Simulation summary

| Compound | Symmetry | Functional | ΔHf [eV/atom] |
|---|---|---|---|
| NaSr₅Ca₂MnMo₇O₃₂ | No. 81 | r2SCAN+rVV10 | -2.62 |
| TaNb2Re3 | P-3m1 | r²SCAN | -0.41 |
| WRe | No. 11 | r²SCAN | 0.04 |
| LuMg₇ | No. 215 | r²SCAN | 0.01 |